Task: estimate the harmonic transition-state theory on rev-vdW-DF2 result for the reaction C6H6* → CHCHCHCHCHCH* on Pt(111) (remark: this method missed its lab check on barriers).
Answer: log10(k<sub>1</sub>/s⁻¹), forward step, T = 200 °C -6.1, log10(k<sub>1</sub>/s⁻¹), forward step, T = 300 °C -2.6, log10(k<sub>1</sub>/s⁻¹), forward step, T = 400 °C -0.2, log10 k<sub>r</sub> (s⁻¹) for the reverse reaction at 300 °C 5.5 and log10 of the reactive uptake coefficient per gas-surface collision at T = 300 °C -2.8

Task: estimate the r2SCAN+rVV10 result for SiMe3(OH) adsorbed on bare monoclinic HfO2(-111) (molecular adsorption, coverage 0.76 nm⁻²) (remark: not checked against measurements; at best metastable, as a reacted form is lower in r2SCAN+rVV10).
Answer: adsorption energy, negative when adsorption is favourable -1.64 eV

Task: estimate the harmonic transition-state theory on r2SCAN+rVV10//rev-vdW-DF2 result for the reaction chd* → cyclo[CH2CHCHCHCHCH]* + H* on Ru(0001) precovered with 2.9 PF3 per nm² (1.02 nm² cell, chd: 1,3-cyclohexadiene) (remark: the same calculation in rev-vdW-DF2 missed its lab check on clean surfaces' barriers; any barrier to entering the layer is left out; may be too fast, as any rise to the separated fragments isn't counted).
Answer: log10(reaction probability per collision from the gas) at 300 °C, site blocking by the layer ignored 0.0

Q: What does rev-vdW-DF2 give for the reaction CCC* → C2* + C* on Co/Si-terminated CoSi2(110) (remark: this method missed its lab check)?
A: The reaction barrier measured from the adsorbed reactant is 1.83 eV.

Task: estimate the r2SCAN ΔSCF on r2SCAN+rVV10 geometries result for an O atom (bonded to H and C, and to Al of the surface; donating an H bond to F) of intact adsorbed EtOH on AlN(0001), with three F for every four top Al atoms (coverage 1.00 per nm²) (remark: its lab check passed, but had no case like this; the slab has an unscreened polarization field; the slab's own field lowers the top's lines by roughly 0.55 eV against the substrate's; a bond of the surface opens).
Answer: O 1s core-level binding energy (CLBE, from the surface's pre-adsorption vacuum level, aligned to one measured peak) 539.83 eV

Q: What does r2SCAN+rVV10 on rescaled rev-vdW-DF2 geometries give for a single Ir_Al defect 2.9 Å beneath the Al-terminated NiAl(100) surface (remark: the same calculation in rev-vdW-DF2 missed its lab check on pure metals)?
A: The segregation energy ΔE<sub>seg</sub> referenced to a like site 5.7 Å beneath the surface (negative values favour this site) is -0.69 eV.

Task: estimate the LAK on r2SCAN geometries result for an O atom (bonded to 4 In at 2.15 to 2.34 Å) in a-In<sub>2</sub>O<sub>3</sub> (melt-quench model no. 5, without defects) (remark: such values missed their lab check; a learned potential made the glass).
Answer: NQCC C_Q for ¹⁷O -3.15 MHz

Q: What does LAK on r2SCAN geometries give for crystalline silicon (Fd-3m) with 2.3×10²⁰ cm⁻³ of nitrogen impurities occupying 0.463% of the lattice sites (neutral dopants in a periodic supercell, lattice constants fixed at the undoped r2SCAN values, 3m site symmetry, without SOC) (remark: not checked against measurements; another form is close in energy, and other methods may prefer it)?
A: The total moment μ<sub>tot</sub> per dopant is 1 μ_B, the magnetisation projected onto the N atom is 0.06 μ_B and the magnetization on the sites adjacent to N is 0.25 μ_B.

Q: What does r²SCAN give for migration of the C interstitial in Au in Fm-3m (at the top of the highest barrier on the 3D diffusion pathway, 3 Au neighboring C)?
A: The ħω of C (softer of two modes perpendicular to the path, fixed host) is 67 meV and the upper local-mode energy ħω_⊥ of carbon transverse to the path (frozen host) is 67 meV.

Q: What does HSE06//r2SCAN+rVV10 give for α-Al<sub>2</sub>O<sub>3</sub>(0001) (initially bare) after replacement of 5.1 O/nm² with 2 Br per O (surface area of 1.37 nm² per cell) (remark: a rebuilt layer, which a real surface needn't reach)?
A: The valence band edge of the top half of the slab, referenced to the vacuum level is -8.07 eV and the conduction band minimum of the slab's upper half relative to vacuum is -3.61 eV.

Task: estimate the harmonic transition-state theory on r2SCAN+rVV10//rev-vdW-DF2 result for CH<sub>2</sub>N(ads) → HCN(ads) + H(ads) over Si-precovered (14.4 per nm²) Ru/Si-terminated RuSi(110) of the CsCl type (in-plane cell area 0.97 nm²) (remark: the same calculation in rev-vdW-DF2 missed its lab check on clean surfaces' barriers; the surface itself rearranges).
Answer: common logarithm of the rate constant of the back reaction in s⁻¹ per site, at 300 °C and unit coverages 3.5

Task: estimate the PBEsol on r2SCAN geometries result for an Ga atom dissolved interstitially in amorphous Ni<sub>50</sub>Zr<sub>50</sub> (largest-void insertion with ionic relaxation, mean of the per-site values) (remark: the same calculation in r2SCAN missed its lab check; a learned potential made the glass; single hops understate the barrier to diffusion).
Answer: E<sub>m</sub> of the easiest single hop 0.77 eV